Computed values

CaTiO3 (perovskite) ((110)-oriented film under 0% biaxial strain, space group P-1) was studied in DFT-PBEsol (remark: not checked against measurements), where its strain energy with respect to the stress-free structure equals 2.9 meV per formula unit and its average in-plane stress (tensile positive) equals -0.2 GPa.
perovskite LaScO3 ((001) film at -1% biaxial strain, space group P21/m) was studied in r²SCAN+rVV10 (remark: not checked against measurements), where its strain energy with respect to the stress-free structure equals 12.4 meV per formula unit and its average in-plane stress (tensile positive) equals -3.1 GPa.